Computed values

Cu$_{2}$CdSnTe$_{4}$ in I-42m, I substitutional on Te ($\mathrm{I_{Te}}$), 1 of 16 replaced by PET-OMat-S+D3(BJ) (machine-learned potential) → substitution energy -0.05 eV